SrAg2SiS4 (I-42m) / r²SCAN / density ρ: 4.35 g/cm^3 / ΔE vs. competing phases: -13 meV atom⁻¹ / atomisation energy per atom: 4.02 eV per atom; vs experiment: density = 4.379 g/cm³ (tetragonal, X-ray density)
BaMnO2 (P3121), double counting: following, kelvin: 600 / PBEsol+DMFT at 600 K / magnetic-ion character at the poorer band edge in DMFT, set to 0 if gapless or if a wide band determines the gap: 2 % / site-averaged persistent magnetic moment μ_Mn in DMFT: 4.7 Bohr magnetons
F6K2NaRh (Cc, no. 9) / r²SCAN / total magnetic moment per atom: 0.00 μB per atom
Br4P2SSe (P1, no. 1) / r2SCAN+D4 / total magnetic moment per atom: 0.00 μB per atom